Calculated properties

According to PBE, LaPt2Zn (space group P63/mmc) (remark: doubtful: it includes the strain energy of another functional's geometry) has a formation enthalpy of -0.93 eV/atom.
According to LDA, rhombohedral B2Al2AsPSb2 (space group R3m) (remark: doubtful: it includes the strain energy of another functional's geometry) has a formation enthalpy of -0.03 eV/atom.
According to r2SCAN, orthorhombic TaVN2 (space group Imm2) (remark: doubtful: it includes the strain energy of another functional's geometry) has a formation enthalpy of -1.34 eV/atom.
According to r²SCAN+rVV10, tetragonal Na2Li4MnCl8 (space group I4/mmm) has a formation enthalpy of -2.02 eV/atom.
According to PBEsol, orthorhombic VTaNbC3 (space group Imm2) has a formation enthalpy of -0.57 eV/atom.
According to r²SCAN+D4, rhombohedral Sb2Se2Te (space group R-3m) has a formation enthalpy of -0.20 eV/atom.
At the PBEsol level, tetragonal RuCuAl4 (space group P4/mmm) shows a formation enthalpy of -0.23 eV/atom.
According to PET-MAD-S 1.6+D3(BJ) (machine-learned potential), trigonal Zn3CdCl6Br2 (space group P3m1) has a formation enthalpy of -1.33 eV/atom.
At the WC level, cubic Zn4Se3S (space group P-43m) (remark: doubtful: it includes the strain energy of another functional's geometry) shows a formation enthalpy of -0.70 eV/atom.
According to rev-vdW-DF2, an atomically thin sheet of monoclinic TaWMo2S8 (space group Cm) (1 layer) has a formation enthalpy of -0.98 eV/atom.
According to PBEsol, triclinic Nb2RuWO8 (space group P-1) (remark: doubtful: it includes the strain energy of another functional's geometry) has a formation enthalpy of -1.95 eV/atom.
According to SevenNet-0 (machine-learned potential), Cu2AlInSn2O8 (space group C2/m) has a formation enthalpy of -1.43 eV/atom.
At the PBE level, rhombohedral LuAlO3 (space group R3c) (remark: doubtful: it includes the strain energy of another functional's geometry) shows a formation enthalpy of -3.16 eV/atom.
According to PET-OMat-S (machine-learned potential), monoclinic Ge4Bi3SbTe10 (space group Pm) has a formation enthalpy of -0.11 eV/atom.
According to PBE+D3, rhombohedral Al5PAs4 (space group R3m) (remark: doubtful: it includes the strain energy of another functional's geometry) has a formation enthalpy of -0.53 eV/atom.
At the PBEsol level, monoclinic Cd2ZnTe3 (space group C2) shows a formation enthalpy of -0.38 eV/atom.
According to PBEsol, an atomically thin sheet of WMo2S3Se3 has a formation enthalpy of -0.82 eV/atom.
At the PBEsol level, orthorhombic Sc2Co2SnSi (space group Fmm2) shows a formation enthalpy of -0.34 eV/atom.
According to r2SCAN, rhombohedral Cd2TiSnO6 (space group R3) (remark: doubtful: it includes the strain energy of another functional's geometry) has a formation enthalpy of -2.09 eV/atom.
According to PBE+D3, alpha-quartz SiO2 (space group P3_121) (remark: doubtful: it includes the strain energy of another functional's geometry) has a formation enthalpy of -2.75 eV/atom. Experiment gives it a formation enthalpy of -910.7 kJ/mol (α-quartz, 298 K).
According to PBEsol, AlB3N4 (space group Amm2) has a formation enthalpy of -1.11 eV/atom.
At the PBE level, orthorhombic HfTi4N5 (space group Immm) shows a formation enthalpy of -1.67 eV/atom.
According to PBE, YAlO3 (space group R-3c) has a formation enthalpy of -3.28 eV/atom. Measurements on YAlO3 (perovskite, Pnma) find a formation enthalpy of -1813.4 kJ/mol (298 K).
At the PET-OMat-S (machine-learned potential) level, MnCoPd2 (space group Pmmm) shows a formation enthalpy of -0.06 eV/atom.